{"compound": "clean (001) surface of GaAs in the c(4×4)α reconstruction", "system": "reaction H2S(g) → SH* + H* (dissociative adsorption; SH goes to the Ga atom and H to the As atom) at the two atoms of one dimer (bare Ga and bare As), middle dimer of the dimer group, 1.28 nm² slab cell", "method": "r²SCAN+rVV10", "d(S–Ga) at the TS (bond formed) [Å]": 2.39, "d(H–As) at the TS (bond formed) [Å]": 1.72, "TS bond length of the S–H bond that is cleaved [Å]": 1.83, "lower limit of the transition-state imaginary frequency [1/cm]": 789}